First-principles data

As vacancy near the As-terminated GaAs(001)/Al₂O₃ interface, 6.5 Å into the GaAs from interface 1, the upper As-terminated (001) face of GaAs against Al2O3, at a site bonded to 4 Ga by hybrid DFT (HSE06) (remark: one site in one model; the defect moves or rebonds away from this site; this method missed its lab check) -> isotropic HFCC (69Ga) of the atom with the largest spin population, charge state -2 -142.8 MHz